| Crystal | System | Functional | Remark | Parent-crystal ΔE vs. bulk monoclinic (P21/c) [meV per cation] |
|---|---|---|---|---|
| a free-standing (101) film of 8 cation layers cut from tetragonal (P42/nmc) HfO2 | indexed on a 3.6 × 3.6 × 5.2 Å cell, with 4 × (O replaced by 2 F) on each face per 45 Å² cell | r2SCAN on r2SCAN+rVV10 geometries | not checked against measurements | 147.5 |
| freestanding (100)-oriented ZrO<sub>2</sub> thin film 5 cation layers thick, cut from the ferroelectric orthorhombic Pca2_1 phase | c as the polar axis, unpassivated | r2SCAN+rVV10 | not checked against measurements | 34.8 |